According to HISS, InAu2AsS4 [P1] (at 6 GPa) has a calculated band gap Eg of 1.24 eV.
At the optB88-vdW level, MoHfN2 [No. 58] shows a calculated band gap Eg of 0.00 eV.
At the DFT-LDA level, B3PAsSb [No. 156] shows a calculated band gap Eg of 0.49 eV.
According to GGA-PBEsol, TiBaO3 [No. 11] has a calculated band gap Eg of 3.97 eV. In the lab, TiBaO3 (tetragonal, P4mm) shows a band gap of 3.2 eV.